Simulation summary

Within r2SCAN, AlC3Mo4 (P6_3/mmc) (under uniaxial strain of -3% in the [11-20] direction) is found to have a unit cell dimension c of 23.80 angstrom, a crystallographic density Dx of 7.840 g/cc, a ⟨dNN⟩ of 2.202 angstrom, a minimum first-shell coordination distance d_min of C of 2.091 angstrom, a longest C bond length in the first coordination shell of 2.209 angstrom and an average strain perpendicular to the loading direction of 0.349 %.
O9Pb3Ti2Zr (P4mm) (+2.4% isotropic strain within the (100) plane) was studied in PBE, where its unit cell dimension c equals 14.47 angstrom, its crystallographic density Dx equals 7.079 g/cc, its ⟨dNN⟩ equals 2.033 angstrom, its minimum first-shell coordination distance d_min of O equals 1.732 angstrom, its longest O bond length in the first coordination shell equals 2.109 angstrom and its relative change in the (100) interplanar spacing equals -1.675 %.
Within LDA, GaIn3N4 (P6_3mc) (+2% isotropic strain within the (10-10) plane) is found to have a unit cell dimension c of 5.653 angstrom, a crystallographic density Dx of 6.816 g/cc, a ⟨dNN⟩ of 2.023 angstrom, a minimum first-shell coordination distance d_min of Ga of 1.947 angstrom, a longest Ga bond length in the first coordination shell of 1.970 angstrom and a relative change in the (10-10) interplanar spacing of -1.694 %.
Within PBEsol, GeSe3Sn2 (P-3m1) (+3% isotropic strain within the (10-10) plane) is found to have a unit cell dimension c of 10.42 angstrom, a crystallographic density Dx of 5.965 g/cc, a ⟨dNN⟩ of 2.895 angstrom, a minimum first-shell coordination distance d_min of Ge of 2.818 angstrom, a longest Ge bond length in the first coordination shell of 2.862 angstrom and a relative change in the (10-10) interplanar spacing of -2.982 %.
Within PBEsol, GaIn2Lu (P4/mmm) (under uniaxial strain of -0.8% in the [100] direction) is found to have a unit cell dimension c of 4.498 angstrom, a crystallographic density Dx of 9.219 g/cc, a ⟨dNN⟩ of 3.082 angstrom, a minimum first-shell coordination distance d_min of In of 3.082 angstrom, a longest In bond length in the first coordination shell of 3.140 angstrom and an average strain perpendicular to the loading direction of 0.264 %.
When unstrained AgBiS2 (matildite, P-3m1) is measured, the density is 6.9 g/cm³. When unstrained AgBiS2 (β, matildite, R-3m) is measured, a = 4.07, c = 19.06 Å. Within PBEsol, silver bismuth sulfide (R-3m) (under uniaxial strain of +3.6% in the [11-20] direction) is found to have a unit cell dimension c of 18.17 angstrom, a crystallographic density Dx of 7.390 g/cc, a ⟨dNN⟩ of 2.696 angstrom, a minimum first-shell coordination distance d_min of Bi of 2.823 angstrom, a longest Bi bond length in the first coordination shell of 2.844 angstrom and an average strain perpendicular to the loading direction of -1.357 %.
In experiments on unstrained SiO2 (high tridymite, P63/mmc), a = 5.03, c = 8.22 Å (high-temperature form) and the density is 2.2 g/cm³ (high-temperature form). β-tridymite silica (under uniaxial strain of +2.4% in the [11-20] direction) was studied in r2SCAN, where its unit cell dimension c equals 8.500 angstrom, its crystallographic density Dx equals 1.953 g/cc, its ⟨dNN⟩ equals 1.606 angstrom, its minimum first-shell coordination distance d_min of O equals 1.603 angstrom, its longest O bond length in the first coordination shell equals 1.611 angstrom and its average strain perpendicular to the loading direction equals -0.803 %.
Measurements on unstrained BN (wurtzite (B4), P63mc) find a = 2.55, c = 4.215 Å (X-ray powder diffraction). Measurements on unstrained BN (wurtzite, P63mc) find a density of 3.48 g/cm³ (300 K). Within PBEsol, w-BN (P63mc) (-3% biaxial strain in the (10-10) plane) is found to have a unit cell dimension c of 4.079 angstrom, a crystallographic density Dx of 3.695 g/cc, a ⟨dNN⟩ of 1.530 angstrom, a minimum first-shell coordination distance d_min of N of 1.530 angstrom, a longest N bond length in the first coordination shell of 1.555 angstrom and a relative change in the (10-10) interplanar spacing of 0.690 %.
Within PBE, Al4PdZn (I422) (-1.2% isotropic strain within the (100) plane) is found to have a unit cell dimension c of 4.961 angstrom, a crystallographic density Dx of 4.823 g/cc, a ⟨dNN⟩ of 2.602 angstrom, a minimum first-shell coordination distance d_min of Pd of 2.480 angstrom, a longest Pd bond length in the first coordination shell of 2.671 angstrom and a relative change in the (100) interplanar spacing of 1.036 %.
C2N3Nb3Zr2 (I4mm) (+3% isotropic strain within the (100) plane) was studied in PBE, where its unit cell dimension c equals 23.45 angstrom, its crystallographic density Dx equals 7.258 g/cc, its ⟨dNN⟩ equals 2.249 angstrom, its minimum first-shell coordination distance d_min of C equals 2.208 angstrom, its longest C bond length in the first coordination shell equals 2.411 angstrom and its relative change in the (100) interplanar spacing equals -1.953 %.
Measurements on SbI3 (R-3) find a = 7.466, c = 20.89 Å (BiI3 type, rhombohedral, hexagonal axes). Within r²SCAN+D3(BJ), rhombohedral antimony triiodide (remark: doubtful) is found to have a unit cell dimension c of 20.82 angstrom and a mean Sb-site bond distance (CN = 6) of 3.033 angstrom.
Ba3O9Ti2Zr (P4mm) (under uniaxial strain of +3% in the [100] direction) was studied in PBEsol, where its unit cell dimension c equals 12.06 angstrom, its crystallographic density Dx equals 6.052 g/cc, its ⟨dNN⟩ equals 2.157 angstrom, its minimum first-shell coordination distance d_min of O equals 1.889 angstrom, its longest O bond length in the first coordination shell equals 2.093 angstrom and its average strain perpendicular to the loading direction equals -0.774 %.
In the lab, unstrained GeO2 (C4 (rutile) type, P42/mnm) shows a = 4.4, c = 2.87 Å. In the lab, unstrained GeO2 (rutile structure, P42/mnm) shows a density of 6.279 g/cm³ (298 K). tetragonal germanium dioxide (under uniaxial strain of +2% in the [100] direction) was studied in PBEsol, where its unit cell dimension c equals 2.877 angstrom, its crystallographic density Dx equals 6.102 g/cc, its ⟨dNN⟩ equals 1.884 angstrom, its minimum first-shell coordination distance d_min of O equals 1.884 angstrom, its longest O bond length in the first coordination shell equals 1.931 angstrom and its average strain perpendicular to the loading direction equals -0.642 %.
Mn2Te3 (R-3c) (-0.8% isotropic strain within the (0001) plane) was studied in PBEsol (remark: doubtful), where its unit cell dimension c equals 17.29 angstrom, its ⟨dNN⟩ equals 2.627 angstrom and its minimum first-shell coordination distance d_min of Te equals 2.627 angstrom.
In experiments on unstrained NaInO2 (CsCl2I type, R-3m), a = 3.235, c = 16.35 Å. Within PBEsol, sodium indate (R-3m) (under uniaxial strain of -1% in the [11-20] direction) is found to have a unit cell dimension c of 16.43 angstrom, a crystallographic density Dx of 5.687 g/cc, a ⟨dNN⟩ of 2.259 angstrom, a minimum first-shell coordination distance d_min of In of 2.203 angstrom, a longest In bond length in the first coordination shell of 2.216 angstrom and an average strain perpendicular to the loading direction of 0.258 %.
Within PBE+D3(BJ), S4TaW (P-6m2) (under uniaxial strain of +0.8% in the [11-20] direction) is found to have a unit cell dimension c of 12.02 angstrom, a crystallographic density Dx of 7.507 g/cc, a ⟨dNN⟩ of 2.434 angstrom, a minimum first-shell coordination distance d_min of W of 2.419 angstrom, a longest W bond length in the first coordination shell of 2.427 angstrom and an average strain perpendicular to the loading direction of -0.149 %.